## 2H-WSe2 [P63/mmc], N on Se's site next to Nb on W's site, 2H polytype, at the measured lattice, charge 0, Cs symmetry
HSE06 results
mean distance from N to 2 W neighbours (for the defect's N): 1.980 Å